DFT results

Calculations on CoPd2Al3 (P-3m1, No. 164) with r²SCAN yield a formation energy of -0.71 eV per atom.
With HSE06, we obtain for TaTiW2 (Fm-3m, No. 225) a formation energy of 0.05 eV per atom.
With LDA, we obtain for Ta3TiV2N6 (P-6) a formation energy of -1.55 eV per atom.
Calculations on Mo3Ag (Cmmm, No. 65) with vdW-DF-cx yield a formation energy of 0.23 eV per atom.
With PET-MAD-S 1.6+D3(BJ) (machine-learned potential), we obtain for AuCuGa2Te3Se (Cm) a formation energy of -0.31 eV per atom.
With r²SCAN, we obtain for Ca3SeO6 (R-3, No. 148) a formation energy of -2.35 eV per atom.
Calculations on SbBP2 (P3m1, No. 156) with HSE06 yield a formation energy of 0.19 eV per atom.
With HSE06, we obtain for HfZr2Co3Zn3In3 (Imm2, No. 44) a formation energy of -0.05 eV per atom.
Calculations on Zr5TiN6 (P-6m2, No. 187) with MS-PBEl yield a formation energy of -1.61 eV per atom.
With PET-MAD-S 1.6 (machine-learned potential), we obtain for Mg2Zn3S4Se (I-4m2) a formation energy of -1.23 eV per atom.
With HSE06, we obtain for inverse Heusler Fe2CoSi (F-43m, No. 216) (remark: doubtful) a formation energy of -0.23 eV per atom.
With r²SCAN, we obtain for KNa2CuO2 (I4/mmm, No. 139) a formation energy of -1.26 eV per atom.
Calculations on ordered HgSe0.2Te0.8 (R3m, No. 160) with PET-OMat-S (machine-learned potential) yield a formation energy of -0.16 eV per atom.
Calculations on Ca3Li2Al (P4/mmm, No. 123) with HSE06 (remark: doubtful: it includes the strain energy of another functional's geometry) yield a formation energy of -0.07 eV per atom.
Calculations on PtIr2CuAl4 (P4mm, No. 99) with r2SCAN+D3(BJ) yield a formation energy of -0.83 eV per atom.
With BEEF-vdW, we obtain for Sc2InN3 (C2/m, No. 12) a formation energy of -1.12 eV per atom.
Calculations on Ti2Au (I4/mmm, No. 139) with HSE06 yield a formation energy of -0.36 eV per atom.
Calculations on ordered In0.5Al0.5P0.5As0.5 (P-4m2, No. 115) with PET-OMAD-S (machine-learned potential) yield a formation energy of -0.33 eV per atom.
With r2SCAN+rVV10, we obtain for TaNb2TiC4 (P3m1, No. 156) a formation energy of -0.32 eV per atom.
Calculations on Ag3Sc2Au2Zn (P-4m2, No. 115) with OFR2 (remark: doubtful: it includes the strain energy of another functional's geometry) yield a formation energy of -0.40 eV per atom.
With r2SCAN+SOC, we obtain for ScRh3B2 (P6/mmm, No. 191) a formation energy of -0.71 eV per atom.
With SG4, we obtain for Ag8Ga (I4/mmm) a formation energy of -0.03 eV per atom.
With SevenNet-0 (machine-learned potential), we obtain for Li3SbS3Te (R3m) a formation energy of -0.73 eV per atom.
Calculations on Nb2Au3 (Immm) with vdW-DF2 yield a formation energy of -0.06 eV per atom.
With PET-OMat-S (machine-learned potential), we obtain for Hf2MgN (Cmcm, No. 63) a formation energy of -0.88 eV per atom.
With r²SCAN, we obtain for AgAl4Si (I4_1/amd, No. 141) a formation energy of 0.07 eV per atom.
With SCAN, we obtain for RuPt2Zn (P4/mmm, No. 123) a formation energy of -0.14 eV per atom.
With optB88-vdW, we obtain for La2OS2 (P4/nmm) a formation energy of -2.87 eV per atom.
With HSE06, we obtain for W8Al3B (P422, No. 89) a formation energy of 0.14 eV per atom.
With MS2, we obtain for CsRbCd2As2 (P-3m1) (remark: doubtful: it includes the strain energy of another functional's geometry) a formation energy of -0.38 eV per atom.
With HSE06, we obtain for Ba2Sb (Fm-3m, No. 225) a formation energy of -1.01 eV per atom.
Calculations on Zr2FeRh (P4/mmm, No. 123) with PBEsol yield a formation energy of -0.51 eV per atom.